- SnGe2Si5 (P-42m), +1% uniaxial strain along [001]: PBEsol on HSE06 bands + spin-orbit coupling hole mobility at 300 K (mean over directions) 1491 cm²/(V s), hole mobility at 300 K (along the stress) 1404 cm²/(V s), hole mobility at 300 K (across the stress, on average) 1534 cm²/(V s)
- macedonite (lead titanate): PBEsol on HSE06 bands + spin-orbit coupling hole mobility at 300 K (mean over directions) 61.73 cm²/(V s), hole mobility at 300 K (in the basal plane) 77.16 cm²/(V s), hole mobility at 300 K (along c) 30.89 cm²/(V s)